Calculated properties

- FeCo2NiPd (space group P-1): SOGGA (remark: doubtful: it includes the strain energy of another functional's geometry) enthalpy of mixing ΔH_mix from the C2/m end members FeCo2Ni2 and FeCo2Pd2 9.909 meV/atom